First-principles data

D019 Co3Pt by DFT (r2SCAN) → resistivity times mean free path along worst axis 13.1 ×10⁻¹⁶ Ω m², spin polarisation of current 78 %
NiRhPt6 (space group P4/mmm) by DFT (r2SCAN) → resistivity times mean free path along worst axis 7.60 ×10⁻¹⁶ Ω m², spin polarisation of current 8 %
NbCuZnGa (space group Pmmm) by DFT (r2SCAN) → resistivity times mean free path along worst axis 19.3 ×10⁻¹⁶ Ω m²
WPt12Sn3 (space group P4/mmm) by DFT (r2SCAN) → resistivity times mean free path along worst axis 47.9 ×10⁻¹⁶ Ω m², spin polarisation of current 26 %
La2RhIn6Sn2 (space group P4/mmm) by DFT (r2SCAN) → resistivity times mean free path along worst axis 28.3 ×10⁻¹⁶ Ω m²
Ca2PdGe (space group Amm2) by DFT (r2SCAN) → resistivity times mean free path along worst axis 55.0 ×10⁻¹⁶ Ω m²
Fe5IrPt2 (space group I4/mmm) by DFT (r2SCAN) → resistivity times mean free path along worst axis 11.0 ×10⁻¹⁶ Ω m², spin polarisation of current 63 %
La5Sn2Bi2 (space group Cmce) by r²SCAN+rVV10 → resistivity times mean free path along worst axis 71.7 ×10⁻¹⁶ Ω m², spin polarisation of current 43 %
Hf2RuGa3 (space group P63/mmc) by DFT (r2SCAN) → resistivity times mean free path along worst axis 28.3 ×10⁻¹⁶ Ω m², spin polarisation of current 20 %
Rh2Al8Ge (space group C2/m) by DFT (r2SCAN) → resistivity times mean free path along worst axis 24.3 ×10⁻¹⁶ Ω m²
La6YMg5 (space group Cmmm) by DFT (r2SCAN) → resistivity times mean free path along worst axis 27.8 ×10⁻¹⁶ Ω m²
Ag3FePd3O8 (space group C2/m) by r²SCAN+U → resistivity times mean free path along worst axis 524 ×10⁻¹⁶ Ω m²
Ta2Nb4W (space group P-1) by DFT (r2SCAN) → resistivity times mean free path along worst axis 6.45 ×10⁻¹⁶ Ω m²
Hf2ZnAl2 (space group C2/m) by DFT (r2SCAN) → resistivity times mean free path along worst axis 31.2 ×10⁻¹⁶ Ω m²
Rh2IrGe4 (space group C2/m) by DFT (r2SCAN) → resistivity times mean free path along worst axis 35.9 ×10⁻¹⁶ Ω m²
CaNiAs2 (space group P4/nmm) by DFT (r2SCAN) → resistivity times mean free path along worst axis 67.9 ×10⁻¹⁶ Ω m²
SrMgAg2Ga (space group Imm2) by DFT (r2SCAN) → resistivity times mean free path along worst axis 14.0 ×10⁻¹⁶ Ω m²
Ca2ZnAl2 (space group Immm) by DFT (r2SCAN) → resistivity times mean free path along worst axis 33.2 ×10⁻¹⁶ Ω m²
Ba5Au2Ga2 (space group Cmce) by DFT (r2SCAN) → resistivity times mean free path along worst axis 50.4 ×10⁻¹⁶ Ω m²
Mo2Rh3Ir3 (space group Pm) by DFT (r2SCAN) → resistivity times mean free path along worst axis 10.5 ×10⁻¹⁶ Ω m²
Hf2Pd6Au (space group C2/m) by DFT (r2SCAN) → resistivity times mean free path along worst axis 17.6 ×10⁻¹⁶ Ω m²
Li2CeThTe4 (space group P2/m) by r²SCAN+rVV10 → resistivity times mean free path along worst axis 71.5 ×10⁻¹⁶ Ω m²
Sc4NSe3 (space group Cmmm) by DFT (r2SCAN) → resistivity times mean free path along worst axis 40.5 ×10⁻¹⁶ Ω m²
YNiIn (space group P-62m) by DFT (r2SCAN) → resistivity times mean free path along worst axis 19.9 ×10⁻¹⁶ Ω m²